Computed values

r2SCAN+rVV10 gives monoclinic CdCsInTe$_{3}$ (space group C2/c) a theoretical band-gap energy of 1.73 eV. In the lab, CdCsInTe3 (C2/c) shows a band gap of 1.78 eV (direct).